First-principles data

Hf$_{3}$Co$_{2}$RuB$_{3}$ (space group Amm2, No. 38) was studied in LDA, where its mixing energy relative to HfRuB and HfCoB in the P$\bar{6}$2m structure equals 10.02 meV per atom.